Ga0.3125Al0.6875Sb/InSb0.1875As0.8125 on a (001) InAs substrate
functional: HSE06+SOC
ΔEc (InSb0.1875As0.8125 relative to Ga0.3125Al0.6875Sb): -1.316 eV
ΔEv (Ga0.3125Al0.6875Sb relative to InSb0.1875As0.8125): 0.130 eV
theoretical Eg(Al0.6875Ga0.3125Sb): 1.298 eV
theoretical Eg(InAs0.8125Sb0.1875): 0.112 eV

Si0.15625Ge0.84375/Si0.53125Ge0.46875 on Si0.25Ge0.75(001)
functional: HSE06+SOC
ΔEc (Si0.53125Ge0.46875 relative to Si0.15625Ge0.84375): -0.361 eV
ΔEv (Si0.15625Ge0.84375 relative to Si0.53125Ge0.46875): 0.269 eV
theoretical Eg(Si0.15625Ge0.84375): 0.899 eV
theoretical Eg(Si0.53125Ge0.46875): 0.807 eV

In0.875Al0.125As0.6875P0.3125/InAs0.625P0.375 on GaSb(001)
functional: HSE06+SOC
ΔEc (InAs0.625P0.375 relative to In0.875Al0.125As0.6875P0.3125): -0.130 eV
ΔEv (In0.875Al0.125As0.6875P0.3125 relative to InAs0.625P0.375): 0.009 eV
theoretical Eg(In0.875Al0.125As0.6875P0.3125): 0.639 eV
theoretical Eg(InAs0.625P0.375): 0.517 eV

Hg0.3125Mg0.6875S0.625Te0.375/Al0.375Ga0.625Sb on GaSb(110)
functional: HSE06+SOC
remark: this method failed a lab check: barrier for electrons
ΔEc (Al0.375Ga0.625Sb relative to Hg0.3125Mg0.6875S0.625Te0.375): 0.806 eV

MgS/Zn0.5Hg0.5S on a (001) GaAs substrate
functional: HSE06+SOC
ΔEc (Zn0.5Hg0.5S relative to MgS): -1.693 eV
ΔEv (MgS relative to Zn0.5Hg0.5S): -1.264 eV
theoretical Eg(MgS): 4.534 eV
theoretical Eg(Hg0.5Zn0.5S): 1.577 eV

AlSb0.9375As0.0625/InSb0.0625As0.9375 on a (001) GaSb substrate
functional: HSE06+SOC
ΔEc (InSb0.0625As0.9375 relative to AlSb0.9375As0.0625): -1.392 eV
ΔEv (AlSb0.9375As0.0625 relative to InSb0.0625As0.9375): 0.099 eV
theoretical Eg(AlAs0.0625Sb0.9375): 1.502 eV
theoretical Eg(InAs0.9375Sb0.0625): 0.208 eV

Ga0.9375Al0.0625As/AlP0.0625As0.9375 on a (110) Al0.4375Ga0.5625As substrate
functional: HSE06+SOC
ΔEc (AlP0.0625As0.9375 relative to Ga0.9375Al0.0625As): 0.050 eV
ΔEv (Ga0.9375Al0.0625As relative to AlP0.0625As0.9375): 0.579 eV
theoretical Eg(Al0.0625Ga0.9375As): 1.358 eV
theoretical Eg(AlAs0.9375P0.0625): 1.987 eV

Al0.5In0.5Sb/InSb0.4375As0.5625 on a (110) Al0.5In0.5Sb substrate
functional: HSE06+SOC
remark: a layer has next to no gap
ΔEc (InSb0.4375As0.5625 relative to Al0.5In0.5Sb): -1.127 eV
ΔEv (Al0.5In0.5Sb relative to InSb0.4375As0.5625): 0.032 eV
theoretical Eg(In0.5Al0.5Sb): 0.999 eV
theoretical Eg(InAs0.5625Sb0.4375): -0.097 eV

PbHfO3/Sr0.5Ba0.5ZrO3 on a (001) Sr0.5Ba0.5ZrO3 substrate
functional: a dielectric-dependent hybrid+SOC
remark: this method failed a lab check: barrier for electrons
ΔEc (Sr0.5Ba0.5ZrO3 relative to PbHfO3): 1.293 eV

KNbO3/LaSc0.5Y0.5O3 on LaScO3(001)
functional: a dielectric-dependent hybrid+SOC
remark: this method failed a lab check: barrier for electrons
ΔEc (LaSc0.5Y0.5O3 relative to KNbO3): 3.535 eV

GaSb/AlSb0.875As0.125 on a (110) GaSb substrate
functional: HSE06+SOC
ΔEc (AlSb0.875As0.125 relative to GaSb): 0.404 eV
ΔEv (GaSb relative to AlSb0.875As0.125): 0.520 eV
theoretical Eg(GaSb): 0.593 eV
theoretical Eg(AlAs0.125Sb0.875): 1.517 eV

Al0.5Ga0.5As0.9375Sb0.0625/In0.375Ga0.625As0.6875Sb0.3125 on a (001) InP substrate
functional: HSE06+SOC
ΔEc (In0.375Ga0.625As0.6875Sb0.3125 relative to Al0.5Ga0.5As0.9375Sb0.0625): -0.507 eV
ΔEv (Al0.5Ga0.5As0.9375Sb0.0625 relative to In0.375Ga0.625As0.6875Sb0.3125): -0.406 eV
theoretical Eg(Al0.5Ga0.5As0.9375Sb0.0625): 1.348 eV
theoretical Eg(In0.375Ga0.625As0.6875Sb0.3125): 0.435 eV

KNbO3/SrZrO3 on SrZrO3(001)
functional: a dielectric-dependent hybrid+SOC
remark: this method failed a lab check: barrier for electrons
ΔEc (SrZrO3 relative to KNbO3): 2.446 eV

β-AlGa0.5In0.5O3/β-Ga1.5Al0.5O3 on a (−201) β-Ga2O3 substrate
functional: a dielectric-dependent hybrid+SOC
ΔEc (β-Ga1.5Al0.5O3 relative to β-AlGa0.5In0.5O3): 0.044 eV
theoretical Eg(β-AlGa0.5In0.5O3): 5.128 eV
theoretical Eg(β-Ga1.5Al0.5O3): 5.409 eV

Ga0.375Al0.625Sb/AlSb on a (001) AlSb substrate
functional: HSE06+SOC
ΔEc (AlSb relative to Ga0.375Al0.625Sb): 0.064 eV
ΔEv (Ga0.375Al0.625Sb relative to AlSb): 0.193 eV
theoretical Eg(Al0.625Ga0.375Sb): 1.286 eV
theoretical Eg(AlSb): 1.543 eV

In0.25Al0.125Ga0.625N/Ga0.75In0.25N on a (0001) GaN substrate
functional: HSE06+SOC
ΔEc (Ga0.75In0.25N relative to In0.25Al0.125Ga0.625N): -0.140 eV
theoretical Eg(In0.25Al0.125Ga0.625N): 2.449 eV
theoretical Eg(In0.25Ga0.75N): 2.295 eV

LaIn0.25Al0.75O3/Sr0.5Ca0.5Hf0.5Ti0.5O3 on a (001) GdScO3 substrate
functional: a dielectric-dependent hybrid+SOC
remark: this method failed a lab check: barrier for electrons
ΔEc (Sr0.5Ca0.5Hf0.5Ti0.5O3 relative to LaIn0.25Al0.75O3): -1.673 eV

GaAs/Al0.625Ga0.375As0.6875P0.3125 on a (001) AlAs substrate
functional: HSE06+SOC
ΔEc (Al0.625Ga0.375As0.6875P0.3125 relative to GaAs): 0.155 eV
ΔEv (GaAs relative to Al0.625Ga0.375As0.6875P0.3125): 0.453 eV
theoretical Eg(GaAs): 1.271 eV
theoretical Eg(Al0.625Ga0.375As0.6875P0.3125): 1.880 eV

Mg0.0625Cd0.9375Se/ZnTe on a (001) GaSb substrate
functional: HSE06+SOC
ΔEc (ZnTe relative to Mg0.0625Cd0.9375Se): 1.275 eV
ΔEv (Mg0.0625Cd0.9375Se relative to ZnTe): -0.816 eV
theoretical Eg(Cd0.9375Mg0.0625Se): 1.500 eV
theoretical Eg(ZnTe): 1.959 eV

InP/In0.5625Al0.4375As0.25P0.75 on a (110) InP substrate
functional: HSE06+SOC
ΔEc (In0.5625Al0.4375As0.25P0.75 relative to InP): 0.320 eV
ΔEv (InP relative to In0.5625Al0.4375As0.25P0.75): -0.004 eV
theoretical Eg(InP): 1.384 eV
theoretical Eg(In0.5625Al0.4375As0.25P0.75): 1.700 eV

GaSb/In0.625Al0.375As0.375Sb0.625 on GaSb(001)
functional: HSE06+SOC
ΔEc (In0.625Al0.375As0.375Sb0.625 relative to GaSb): -0.142 eV
ΔEv (GaSb relative to In0.625Al0.375As0.375Sb0.625): 0.262 eV
theoretical Eg(GaSb): 0.589 eV
theoretical Eg(In0.625Al0.375As0.375Sb0.625): 0.709 eV

BiScO3/Sr0.5Ba0.5HfO3 on a (001) BaZr0.5Ti0.5O3 substrate
functional: a dielectric-dependent hybrid+SOC
remark: this method failed a lab check: barrier for electrons
ΔEc (Sr0.5Ba0.5HfO3 relative to BiScO3): 1.500 eV

In0.5Al0.1875Ga0.3125Sb/InSb0.5625As0.4375 on a (001) InSb0.5625As0.4375 substrate
functional: HSE06+SOC
remark: a layer has next to no gap
ΔEc (InSb0.5625As0.4375 relative to In0.5Al0.1875Ga0.3125Sb): -0.574 eV
ΔEv (In0.5Al0.1875Ga0.3125Sb relative to InSb0.5625As0.4375): 0.110 eV
theoretical Eg(In0.5Al0.1875Ga0.3125Sb): 0.478 eV
theoretical Eg(InAs0.4375Sb0.5625): 0.014 eV

AlSb0.5As0.5/Ga0.125In0.875As on a (001) InP substrate
functional: HSE06+SOC
ΔEc (Ga0.125In0.875As relative to AlSb0.5As0.5): -1.062 eV
ΔEv (AlSb0.5As0.5 relative to Ga0.125In0.875As): -0.134 eV
theoretical Eg(AlAs0.5Sb0.5): 1.566 eV
theoretical Eg(In0.875Ga0.125As): 0.369 eV